When ZrMoSi<sub>4</sub> (No. 3) is calculated with MACE-MPA-0 (machine-learned potential) (remark: without LO-TO splitting), the top zone-centre optical mode is 377 cm-1.